Computed values

Task: estimate the r2SCAN+SOC result for a 2D slab of TaMoTe4 (tantalum molybdenum telluride) (Pmn2_1) (1 layer thick).
Answer: density of states within about 0.2 eV of the Fermi energy 0.297 states/eV per atom

Q: What does r2SCAN give for the (001) face of In2Te (indium telluride) (C2/m) (12.6 Å thick)?
A: The density of states within about 0.2 eV of the Fermi energy is 0.206 states/eV per atom.

Task: estimate the SCAN+rVV10 result for the (110) face of ZrRuRhGa intermetallic (F-43m) (8.8 Å thick).
Answer: density of states within about 0.2 eV of the Fermi energy 0.462 states/eV per atom

Q: What does r2SCAN+D3(BJ)-ATM give for the (010) surface of Sc6Sb5Se (C2/m) (12.2 Å film)?
A: The density of states within about 0.2 eV of the Fermi energy is 0.389 states/eV per atom.

Task: estimate the PBEsol result for the (10-10) face of La6In2Sb (lanthanum indium antimonide) (P-62m) (15.1 Å thick).
Answer: density of states within about 0.2 eV of the Fermi energy 1.593 states/eV per atom

Task: estimate the LDA result for Sc2RuIr intermetallic (Fm-3m).
Answer: density of states within about 0.2 eV of the Fermi energy 0.465 states/eV per atom and average vF 7.222 10⁵ m/s

Q: What does vdW-DF-cx give for the (110) face of CaPtAl4 intermetallic (Cmcm) (8.1 Å thick)?
A: The density of states within about 0.2 eV of the Fermi energy is 0.446 states/eV per atom.

Task: estimate the r2SCAN+SOC result for Nb3Cr (Fm-3m).
Answer: density of states within about 0.2 eV of the Fermi energy 1.244 states/eV per atom and average vF 4.826 10⁵ m/s